Simulation summary

| compound | system | functional | mean separation of the defect's nitrogen atom from 2 neighbouring carbon atoms [Å] | total spin moment m_spin [Bohr magnetons] |
|---|---|---|---|---|
| diamond (C) | complex of an arsenic substitutional and a nitrogen substitutional, charge +1, Cs symmetry | DFT-r2SCAN | 1.439 | 1 |